According to PBE+D3(BJ), the (0001) surface of hcp Zn in P63/mmc (7.4 Å film) has an E_surf of 0.74 J/m2. Experimentally, the (0001) surface of Zn (P63/mmc) has a surface energy of 0.575 J/m² (hcp, single crystal, (0001) face, cleavage).
According to CHGNet 0.3.0+D3(BJ) (machine-learned potential), the antiferrodistortive SrTiO₃(100) surface (5.5 Å thick layer) has an E_surf of 1.08 J/m2.
According to PBEsol+D3(BJ), the chalcopyrite MgSiAs₂(110) surface in I4̄2d (10.5 Å thick layer) (remark: doubtful: it includes the strain energy of another functional's geometry) has an E_surf of 1.00 J/m2.
At the DFT (PBEsol) level, the NbAl(112̄0) surface in P6̄m2 (5.9 Å thick layer) (remark: doubtful: it includes the strain energy of another functional's geometry) shows an E_surf of 1.96 J/m2.
At the DFT (PBE) level, the w-InN(112̄0) surface (5.4 Å thick layer) shows an E_surf of 1.31 J/m2.
According to DFT-LDA, the Ga₃Al₂As₅(100) surface in Imm2 (4.1 Å thick layer) (remark: doubtful: it includes the strain energy of another functional's geometry) has an E_surf of 0.72 J/m2.
According to PET-OMat-S (machine-learned potential), the Rb₂SnO₂(100) surface in P2₁2₁2₁ (5.9 Å thick layer) has an E_surf of 0.06 J/m2.
According to DFT (PBEsol), the CdIn₂Se₄(101) surface in I4̄2m (10.6 Å thick layer) (remark: doubtful: it includes the strain energy of another functional's geometry) has an E_surf of 0.48 J/m2.